DFT results

* perovskite LuLaO3: r2SCAN high-frequency dielectric constant 4.35, frequency of the lowest Γ-point optical mode 75 cm-1, highest zone-centre vibrational frequency including the LO shift 623 cm-1
* Zr7Sr2O16 (space group No. 148), temperature: 300: HSE06 phonon thermal conductivity along c at room temperature from Boltzmann transport calculations with the HSE06 hybrid functional 6.40 W m-1 K-1
* orthorhombic perovskite ZrCaO3: r2SCAN+rVV10 maximum acousto-optic figure of merit M2 for longitudinal waves 0.36 10⁻¹⁵ s³/kg, Brillouin figure (n⁷p²/ρv)_max 43.3 10⁻⁹ m² s/kg, dn_avg/dP 0.32 10⁻³ per GPa, largest stress-optical coefficient 4.83 per TPa
* (0001) Ge2Te3 surface (space group No. 162): r2SCAN+rVV10 work function 5.1 eV